| Crystal | Space group | Case | Method | Result |
|---|---|---|---|---|
| InSbSTe$_2$ | R3m | - | PBE+D3(BJ) | a-axis lattice constant 4.186 angstrom; c-axis length 27.94 angstrom; calculated density 6.156 g/cm3; ⟨d$_{NN}$⟩ 2.856 angstrom |
| ordered Sr$_{0.5}$Ca$_{0.5}$O | P-6m2 | uniaxial strain ∥ [1-100]: -1% | PBEsol | a-axis lattice constant 3.390 angstrom; c-axis length 5.988 angstrom; calculated density 4.417 g/cm3; ⟨d$_{NN}$⟩ 2.438 angstrom; shortest center-to-vertex distance in the Ca coordination polyhedron 2.416 angstrom; longest center-to-vertex distance in the Ca coordination polyhedron 2.437 angstrom |